## Cd4SSe3 (Pm), neutral Se vacancy (site 2 of 6), 32-atom cell, from the pure elements
SevenNet-l3i5 (machine-learned potential) results
formation energy: 2.65 eV

## SrNbO3 (I4/mcm), neutral H interstitial, 30-atom cell, from the pure elements
HSE06 results
remark: doubtful: it includes the strain energy of another functional's geometry
formation energy: 1.02 eV